{"formula": "(001)-oriented SrRuO3/P4mm-BaTiO3/SrRuO3 heterostructure with RuO2-terminated electrodes under short-circuit boundary conditions", "case": "film: 17 cation layers, termination: BaO, biaxial strain: -3%, electrodes: SrRuO3 (cubic perovskite) strained to the film, model: abrupt single-domain, layer order: interface to interface in the direction of P", "xc": "r2SCAN+rVV10", "remark": "not checked against measurements", "mean cation Bader charge in cation plane 7 [e]": 1.56, "mean cation Bader charge in cation plane 8 [e]": 2.28, "mean cation Bader charge in cation plane 9 [e]": 1.56, "mean cation Bader charge in cation plane 10 [e]": 2.28, "mean cation Bader charge in cation plane 11 [e]": 1.56, "mean cation Bader charge in cation plane 12 [e]": 2.28}